Simulation summary

Within RPBE//rev-vdW-DF2, the reaction BH3* + F* → BH2* + HF* on Ru(0001) precovered with 11.8 F per nm² (1.02 nm² cell) (remark: only an estimate, as no saddle converged; it binds differently on the clean surface) is found to have a coverage-induced shift of the transition-state energy from its clean-surface value, both relative to the gas phase of 3.62 eV.